- Lu3Si5 contact to N-terminated diamond (111): DFT (r2SCAN) interface energy per unit area 3.24 J/m^2
- Sn contact to Ga2AsSb (001): DFT (r2SCAN) interface energy per unit area 0.43 J/m^2